Crystal  Theory  Remark  per-path rate constant for adatom hopping on the terrace at 25 °C [s⁻¹]  per-path rate constant for adatom hopping on the terrace at 100 °C [s⁻¹]  per-path rate constant for adatom hopping on the terrace at 250 °C [s⁻¹]  per-path rate constant for adatom hopping on the terrace at 400 °C [s⁻¹]
stepped Ir(100) surface with a single Zr adatom at a close-packed step  transition-state theory on r2SCAN+rVV10  this method missed its lab check on barriers  2.2e-05  0.058  470  70000